Calculated properties

Within r2SCAN on r2SCAN+rVV10 geometries, a surface Ru atom (bonded to 9 Ru, and to O of the adsorbate; 1.2 Å below the adsorbate-free surface's top heavy atom; one of 2 alike) beside reacted O3 (split into O (on Ru) and O2 (on Ru)) on Ru(0001), with a quarter layer of O in hcp hollows (2×2) (coverage 0.99 per nm²) (remark: other products may be lower) is found to have a ground-state partial charge on Ru from Bader analysis of 0.26 e, a Q_Bader of Ru (final state, incl. core-hole charge) of -0.06 e and a max–min spread in initial-state Ru 3d5/2 chemical shifts among like atoms of 0.13 eV.